DFT results

CeFe3CoGe in P3m1
functional: r²SCAN+rVV10
computed band gap: 0.00 eV

SrScO in Cmcm
functional: DFT-PBEsol
remark: the magnetic order is undecided
largest atomic moment: 0.19 μB
magnetisation: 0.04 T
size of the spin polarisation at Fermi level: 1 %

AlGe5Bi2 in P6_3/mmc
functional: r²SCAN+rVV10
formation energy: 0.24 eV per atom

WSb2F in P-1
functional: r²SCAN+rVV10
density: 8.19 g/cm³
energy above competing phases: 102 meV/atom
cohesive energy: 4.46 eV/atom
states at Fermi level: 0.18 per eV per atom

Mn3FeTe6 in P-31c
functional: DFT-r2SCAN
formation energy: -0.33 eV per atom

NbNi in Pmc2_1, spin polarisation off
functional: DFT-r2SCAN
density: 9.00 g/cm³
cohesive energy: 5.75 eV/atom
states at Fermi level: 0.961 per eV per atom

Pt2ZrSe4 in P-3m1, spin polarisation off
functional: r²SCAN+rVV10
density: 8.45 g/cm³
cohesive energy: 4.81 eV/atom
states at Fermi level: 0.402 per eV per atom

CsCuHfS3 in Pnma
functional: DFT-r2SCAN
mass that the first step gives off as S: 4.5 %